DFT results

r2SCAN+rVV10 predicts that the reaction Si-N + CH3OH → Si-OCH3 + H-N of one molecule with one Si-N bond in glassy Si<sub>2</sub>N<sub>2</sub>O (at one 1.74 Å bond picked for a low product, with the attacked Si bonded to 1 O and 3 N, and the leaving N to 3 Si at angles of 115° and 121° to the bond, with the molecule beside it, before it reacts) (remark: a learned potential made the glass; other bonds change too) has an internuclear distance r between the attacked silicon and the leaving nitrogen of 1.75 Å, an interatomic distance from the attacked Si center to the O of the reacting molecule of 4.91 Å, an O–H distance (O from the molecule, H the transferred atom) of 1.00 Å and a distance of the transferred hydrogen atom from the leaving nitrogen atom of 5.53 Å.